First-principles data

Ga2O3 (space group C2/m), slip by [010] on (-201), between atomic planes 1.07 Å apart, axes b < c < a by PBEsol on r²SCAN geometries (remark: not checked against measurements) -> unstable stacking-fault energy, relaxed only along the normal 1230 mJ/m²
2H-WS2, complex of a S-site vacancy and N substituting for S, 2H polytype, experimental lattice constants, charge state +1 by r²SCAN (remark: such values missed their lab check, which had only other elements) -> average change in tungsten 4f binding energy from its perfect-crystal value for 3 atoms 1.9 Å from the defect center (initial-state approximation) 0.73 eV, average change in sulfur 2p binding energy from its perfect-crystal value for 6 atoms 3.3 Å from the defect center (initial-state approximation) 0.51 eV, average change in sulfur 2p binding energy from its perfect-crystal value for 6 atoms 3.7 Å from the defect center (initial-state approximation) 0.58 eV